| crystal | symmetry | method | result |
|---|---|---|---|
| rhombohedral AgNbF₆ | R3̄, #148 | r2SCAN | mean Bader charge (Ag) 0.88 e; mean Bader charge (Nb) 3.15 e; mean Bader charge (F) -0.67 e |
| monoclinic Mg₂RhIr | Cm, #8 | r2SCAN | mean Bader charge (Mg) 1.58 e; mean Bader charge (Rh) -1.37 e; mean Bader charge (Ir) -1.79 e |
| triclinic Ag₇MnF₁₂ | P1̄, #2 | r2SCAN+U | mean Bader charge (Ag) 0.86 e; mean Bader charge (Mn) 2.23 e; mean Bader charge (F) -0.69 e |
| monoclinic SrRhBi | P2₁/m, #11 | r2SCAN+rVV10 | mean Bader charge (Sr) 1.38 e; mean Bader charge (Rh) -0.83 e; mean Bader charge (Bi) -0.55 e |
| orthorhombic SrVO₃Cl | Pnma, #62 | r2SCAN | mean Bader charge (Sr) 1.68 e; mean Bader charge (V) 2.28 e; mean Bader charge (O) -1.05 e; mean Bader charge (Cl) -0.79 e |
| tetragonal Mg₃Pd₁₂Ag | P4/mmm, #123 | r2SCAN | mean Bader charge (Mg) 1.62 e; mean Bader charge (Pd) -0.42 e; mean Bader charge (Ag) 0.17 e |
| monoclinic Ti₃NbC | C2/m, #12 | r2SCAN | mean Bader charge (Ti) 1.13 e; mean Bader charge (Nb) -1.22 e; mean Bader charge (C) -2.18 e |
| monoclinic V₅Te₄ | C2/m, #12 | r2SCAN | mean Bader charge (V) 0.76 e; mean Bader charge (Te) -0.95 e |
| orthorhombic K₃Hg₄ | Immm, #71 | r2SCAN | mean Bader charge (K) 0.73 e; mean Bader charge (Hg) -0.55 e |
| K2U7O22 | Pbam | r2SCAN | mean Bader charge (K) 0.91 e; mean Bader charge (U) 3.03 e; mean Bader charge (O) -1.05 e |
| Ca8InSn2 | C2/m | r2SCAN | mean Bader charge (Ca) 1.14 e; mean Bader charge (In) -3.47 e; mean Bader charge (Sn) -2.83 e |
| cubic Rb₂BiCuBr₆ | Fm3̄m, #225 | r2SCAN+rVV10 | mean Bader charge (Rb) 0.88 e; mean Bader charge (Bi) 1.43 e; mean Bader charge (Cu) 0.66 e; mean Bader charge (Br) -0.64 e |
| NbPd4Au | C2/m | r2SCAN | mean Bader charge (Nb) 1.50 e; mean Bader charge (Pd) -0.28 e; mean Bader charge (Au) -0.39 e |
| triclinic Fr₂In₂(Te₄O₁₀)(TeO₃)₂ | P1̄, #2 | r2SCAN | mean Bader charge (Fr) 0.92 e; mean Bader charge (In) 2.06 e; mean Bader charge (Te) 2.32 e; mean Bader charge (O) -1.24 e |
| orthorhombic Pr₂SnS₅ | Pbam, #55 | r2SCAN | mean Bader charge (Pr) 1.98 e; mean Bader charge (Sn) 1.68 e; mean Bader charge (S) -1.13 e |
| Mg3Cu8In | P3m1 | r2SCAN | mean Bader charge (Mg) 1.58 e; mean Bader charge (Cu) -0.60 e; mean Bader charge (In) 0.04 e |
| rhombohedral Na₃Cu₃As₂ | R3̄m, #166 | r2SCAN | mean Bader charge (Na) 0.83 e; mean Bader charge (Cu) -0.07 e; mean Bader charge (As) -1.14 e |
| hexagonal TaP | P6̄m2, #187 | r2SCAN | mean Bader charge (Ta) 1.33 e; mean Bader charge (P) -1.33 e |
| tetragonal Hf₂ZrTiN | P4/mmm, #123 | r2SCAN | mean Bader charge (Hf) 0.58 e; mean Bader charge (Zr) 0.12 e; mean Bader charge (Ti) 0.77 e; mean Bader charge (N) -2.05 e |
| orthorhombic C₇H₇BrSe | Pna2₁, #33 | r2SCAN+rVV10 | mean Bader charge (C) -0.09 e; mean Bader charge (H) 0.07 e; mean Bader charge (Se) 0.26 e; mean Bader charge (Br) -0.11 e |
| Ni7Ge | Fm-3m | r2SCAN | mean Bader charge (Ni) -0.03 e; mean Bader charge (Ge) 0.20 e |
| monoclinic Ba₄CeIr₃O₁₂ | C2/m, #12 | r2SCAN | mean Bader charge (Ba) 1.62 e; mean Bader charge (Ce) 2.27 e; mean Bader charge (Ir) 1.66 e; mean Bader charge (O) -1.15 e |
| rhombohedral NiSc₇I₁₂ | R3̄, #148 | r2SCAN+rVV10 | mean Bader charge (Ni) -2.76 e; mean Bader charge (Sc) 1.59 e; mean Bader charge (I) -0.70 e |
| TaMo3 | Immm | r2SCAN | mean Bader charge (Ta) 0.61 e; mean Bader charge (Mo) -0.20 e |